compound  symmetry  method  electron band mass [m_e]
PdF4  Fdd2, no. 43  r²SCAN  7.10